NbHf2Sb (space group P4/mmm, no. 123), Ta-for-Nb substitution (Ta_Nb), 12.5% Ta-doped
functional: DFT (r2SCAN)
density of states within about 0.4 eV of the Fermi level: 0.614 states/eV per atom

Ni2Co3Rh(11-20) (space group P3m1, no. 156), film 5.1 angstroms in thickness
functional: DFT-PBEsol
net magnetic moment: 1.31 μB per atom